DFT results

Formula, Symmetry, System, Functional, Remark, Result
Hf4SSe6Te, Pm, -1.2% biaxial strain in the (001) plane, PBE+D3(BJ), -, strain energy per atom 3.019 meV/atom; mean in-plane normal stress in the tension-positive convention -1.619 GPa
HfZr2NbO8, "Pmm2, No. 25", uniaxial [100] strain of -1.5%, PET-MAD-S 1.6 (machine-learned potential), -, strain energy per atom 2.151 meV/atom; σ_uniaxial (tensile > 0) -4.241 GPa
InGa2Al2Sb5, "Imm2, No. 44", -1% (100) biaxial strain, MACE-MPA-0 (machine-learned potential), -, strain energy per atom 1.892 meV/atom; mean in-plane normal stress in the tension-positive convention -0.987 GPa
ordered Ge0.375Si0.625, "P3m1, No. 156", -1% (0001) biaxial strain, Tersoff (force field), -, strain energy per atom 2.653 meV/atom; mean in-plane normal stress in the tension-positive convention -2.078 GPa
Li3Sb, Fm-3m, "+2.4% biaxial strain in the (111) plane, other dimensions held", MACE-MPA-0 (machine-learned potential), -, strain energy per atom 6.056 meV/atom; mean in-plane normal stress in the tension-positive convention 2.182 GPa
GeS2, -, "sheet, -1.5% uniaxial strain in its plane, at right angles to a shortest lattice vector", r2SCAN meta-GGA, -, strain energy per atom 2.670 meV/atom; 2D uniaxial stress σ (positive in tension) -1.379 N/m
MnP-type vanadium arsenide, "Pnma, No. 62", "ε_biax = +3% in the (010) plane, all other strains zero", MACE-MPA-0 (machine-learned potential), -, strain energy per atom 24.28 meV/atom; mean in-plane normal stress in the tension-positive convention 7.648 GPa
H2CdO2, P-3m1, +0.5% biaxial strain in the (0001) plane, PBE+D3(BJ), -, strain energy per atom 0.187 meV/atom; mean in-plane normal stress in the tension-positive convention 0.716 GPa
ordered Sn0.75Ge0.25, "P-4m2, No. 115", -2.4% (001) biaxial strain, PET-OMAD-S (machine-learned potential), -, strain energy per atom 6.687 meV/atom; mean in-plane normal stress in the tension-positive convention -1.432 GPa
MoSTe, "R3m, No. 160", +3.6% (0001) biaxial strain, PBE+D3(BJ), -, strain energy per atom 31.29 meV/atom; mean in-plane normal stress in the tension-positive convention 6.687 GPa
strontium cerate (SrCeO3), "P3m1, No. 156", -4.5% (0001) biaxial strain, r2SCAN meta-GGA, -, strain energy per atom 53.32 meV/atom; mean in-plane normal stress in the tension-positive convention -13.13 GPa
ordered Zr0.5Ti0.5O2, "I-4m2, No. 119", -2% (001) biaxial strain, DFT-LDA, -, strain energy per atom 8.900 meV/atom; mean in-plane normal stress in the tension-positive convention -5.508 GPa
ordered Ga0.875Al0.125N, "P3m1, No. 156", "ε_biax = +2% in the (0001) plane, all other strains zero", DFT (PBEsol), -, strain energy per atom 12.56 meV/atom; mean in-plane normal stress in the tension-positive convention 8.744 GPa
iron diboride (FeB2), "Pnma, No. 62", +2% (010) biaxial strain, PET-OMat-S+D3(BJ) (machine-learned potential), -, strain energy per atom 11.57 meV/atom; mean in-plane normal stress in the tension-positive convention 12.66 GPa
ordered In0.6Al0.4P, "R3m, No. 160", -1.2% (0001) biaxial strain, MACE-MPA-0 (machine-learned potential), -, strain energy per atom 3.590 meV/atom; mean in-plane normal stress in the tension-positive convention -2.020 GPa
ordered NiGe0.125Si0.875, "Cm, No. 8", "ε_biax = -1.5% in the (001) plane, all other strains zero", DFT (PBEsol), doubtful, strain energy per atom 7.112 meV/atom